DFT results

Crystal; Space group; Case; Method; Remark; Result
ordered Ba₀.₅Sr₀.₅Te; #160; neutral vacant Sr site, supercell size: 28 atoms; HSE; doubtful: a hybrid seldom loses a moment, so this one has probably kept a false state from its start; "computed max. energy gap near EF 2.428 eV; total magnetic moment per cell 0.000 Bohr magnetons; maximum local spin moment 0.000 Bohr magnetons"
Hf₂Ge; #140; Mg substitutional on Ge, 1 in every 8 substituted; r²SCAN; -; "unit cell dimension a 6.634 Å; unit-cell parameter c 5.287 Å; mean distance between the dopant and its 10 nearest neighbours 2.842 Å; lattice volume change on a per-atom basis 1.565 %"
AgInSn₂; #123; -; HSE; doubtful: it includes the strain energy of another functional's geometry; E_form 0.08 eV per atom
KNaCd₂Sb₂; #164; (112̄0) face, 4.8 Å thick; r²SCAN; -; surface energy 0.36 J m-2
Ga₅AlN₃As₃; #156; Zn substitutional on Ga (site 5 of 5), 1 in every 15 substituted; r²SCAN; -; density of electronic states g(E) within roughly 0.4 eV on either side of the Fermi level 0.093 states/eV per atom
Al₃BN₂P₂; #115; neutral vacant N site, supercell size: 64 atoms; TM; -; total magnetic moment per cell 0.998 Bohr magnetons
Pd₅S₂; #2; neutral vacant S site, supercell size: 28 atoms; HISS; -; density of electronic states g(E) within roughly 0.4 eV on either side of the Fermi level 0.343 states/eV per atom
Ga₅Al₇; #12; (100) face, 13.1 Å thick; r2SCAN+D4+SOC; doubtful: it includes the strain energy of another functional's geometry; surface energy 0.85 J m-2